At the r²SCAN level, Bi13 O20 (No. 197) shows a bulk modulus of 57 GPa.
According to r²SCAN, Nb1 Ni1 Si1 (No. 62) has a net magnetic moment of 0.00 μB per atom.
At the HSE06 level, Au2 Bi1 In1 (No. 6) shows a computed band gap of 0.00 eV.
At the r²SCAN level, Ge2 O6 Zr1 (No. 136) shows a shear modulus of 121 GPa and a Young's modulus of 310 GPa.
At the r2SCAN+rVV10 level, the (121) surface of HoVO3 (Pnma) (remark: 4f levels left out) shows a semilocal electron affinity of 3.71 eV and a semilocal ionisation energy of 3.95 eV.
According to r²SCAN, Bi1 Pd6 Sc1 (No. 225) has a net magnetic moment of 0.00 μB per atom.
At the r2SCAN+rVV10 level, RbAsF6 (R-3) shows a formation energy of -2.70 eV per atom.
At the r²SCAN level, K2MnSe2 (Ibam) shows a largest atomic moment of 4.18 μB, a magnetisation of 0.00 T and a lead of parallel spins over the best other order of -159 meV per magnetic atom.
At the r2SCAN+rVV10 level, Al1 O3 Si1 (No. 162) shows a volume of 10.7 Å³ per atom.
At the r²SCAN level, a (013)-oriented surface of Fe4 Ni3 (No. 2) shows a work function of 4.90 eV.
According to r²SCAN, Bi4 O8 Sr1 (No. 2) has an electronic permittivity by r2SCAN of 4.64.
At the r2SCAN+rVV10 level, In1 La9 Te14 (No. 1) shows a bulk modulus of 43 GPa.
At the r²SCAN level, a (001)-oriented surface of Ga1 Ti2 W1 (No. 123) (remark: on the Ti side of (001), nearest to Ti) shows a barrier to splitting adsorbed H2O in r2SCAN of 0.16 eV and a transition-state energy for splitting H2O in r2SCAN of -0.638 eV.
At the r2SCAN+rVV10 level, a (110)-oriented surface of Hf4 O1 (No. 64) shows a work function of 3.83 eV.
According to r2SCAN's bands and phonons, by Fröhlich's formula, beryllium monoxide (No. 216) has a Fröhlich coupling α of the more strongly coupled carrier, with r2SCAN's phonons of 2.6.
According to the study of adsorption in HSE06 (starting from r2SCAN's structures), a (201̄)-oriented surface of C2 Hf8 N3 (No. 12) has an adsorption energy of H by HSE06 of -1.27 eV, an adsorption energy of N by HSE06 of -2.34 eV and an adsorption energy of H less that of N by HSE06 of 1.07 eV.